First-principles data

Q: What does OFR2 give for aluminium diboride (AlB2) (space group P6/mmm) (uniaxial ε_[0001] = +1%, ε_⊥ = 0)?
A: The density of states within about 0.2 eV of the Fermi level is 0.127 states/eV per atom, the energy relative to the unstrained cell is 0.886 meV/atom and the uniaxial stress, positive in tension is 3.261 GPa.